Computed values

Formula	Symmetry	Theory	Remark	net magnetization [μB per atom]
Ra2Pd3Tl	Cm, no. 8	r²SCAN	-	0.00
DyOs2AlC	Cmcm, no. 63	r²SCAN	4f moments left out	0.00
SrBe2N2	I4/mcm, no. 140	r²SCAN	-	0.00
Dy5Pd2Tl	I4/mcm	r²SCAN	4f moments left out; the magnetic order is undecided	0.09